First-principles data

With r²SCAN+rVV10, we obtain for tetraisopropoxohafnium adsorbed on H/O/TiN(111) with a full O layer on the next-layer N sites and an H:O ratio of 1:3, H sitting on O (1.62 nm² of surface per supercell) an adsorption-induced change in cell dipole moment, positive with the positive end outward of 0.33 e Å, a change in work function upon adsorption of -0.37 eV, a shift in the adsorption energy due to zero-point vibrations of -0.02 eV and a ΔS_ads^harm at 250 °C, 1 bar of -280 J/(mol K).
Calculations on bis(N,N'-diisopropylacetamidinato)manganese adsorbed on amorphous SiO2 with 4.1 OH per nm² (1.45 nm² cell) with r²SCAN+rVV10 (remark: one patch of a glass that a learned potential made; the slab has a lower form) yield an adsorption-induced change in cell dipole moment, positive with the positive end outward of 0.78 e Å, a shift in the adsorption energy due to zero-point vibrations of 0.02 eV and a ΔS_ads^harm at 250 °C, 1 bar of -263 J/(mol K).
With r²SCAN+rVV10, we obtain for bis(ethylcyclopentadienyl)ruthenium adsorbed on Si3N4 (amorphous, 4.3 F and 4.3 NH per nm² of surface) (1.16 nm² of surface per supercell) (remark: crowded by its periodic images; one patch of a glass that a learned potential made; the slab has a lower form) an adsorption-induced change in cell dipole moment, positive with the positive end outward of 0.15 e Å, a shift in the adsorption energy due to zero-point vibrations of 0.01 eV and a ΔS_ads^harm at 250 °C, 1 bar of -180 J/(mol K).